DFT results

According to r2SCAN+rVV10, a P-3m1 hexagonal La₂O₃ (0001) film, free-standing, 6 cation layers (Miller indices for a 3.9 × 3.9 × 6.1 Å cell, 2×2 supercell, unpassivated, 2 Sr_La + 1 V_O per 53 Å² cell, dopants in the subsurface cation layer) (remark: not checked against measurements) has a solution energy (taking up rock-salt SrO and giving off hexagonal La2O3) of 0.689 eV per Sr and a change in vacuum-level offset upon doping (face nearer the dopants minus far face) of 0.19 eV.

At the transition-state theory on HSE06-D3(BJ) on r2SCAN+rVV10 geometries level, a single Se atom on free-standing graphene with a divacancy whose 4 edge carbons are substituted by O (remark: not checked against measurements; bonds of the sheet break open; the atom probably desorbs more easily than it passes; rough, by a factor of ten or more; no tunnelling) shows a decadic logarithm of the rate coefficient in s⁻¹ for surmounting the through-sheet barrier from the landing site at 25 °C of -27.5 and a decadic logarithm of the rate coefficient in s⁻¹ for surmounting the through-sheet barrier from the landing site at 400 °C of -5.5.